Calculated properties

## otherwise bare InN(10-10), reaction OH* → O* + H* (decomposition of an adsorbed fragment; the group's H moves to a surface N atom that is three or more bonds from its site, and its O atom bonds to a surface In atom that is two bonds from its site) at two bonded surface atoms (In-OH and N-H), 1.61 nm² cell
r2SCAN+rVV10 results
net charge of the reacting In atom from Bader analysis of the transition state: 1.44 e
net charge of the reacting N atom from Bader analysis of the transition state: -1.48 e
net charge of the reacting O atom from Bader analysis of the transition state: -1.19 e
net charge of the reacting H atom from Bader analysis of the transition state: 0.53 e

## uncovered InP(110) surface, reaction MeOH → OMe* + H* (dissociative adsorption), 1.47 nm² cell
r2SCAN+rVV10 results
net charge of the reacting In atom from Bader analysis of the transition state: 1.13 e
net charge of the reacting P atom from Bader analysis of the transition state: -0.75 e
net charge of the reacting O atom from Bader analysis of the transition state: -1.14 e
net charge of the reacting H atom from Bader analysis of the transition state: 0.13 e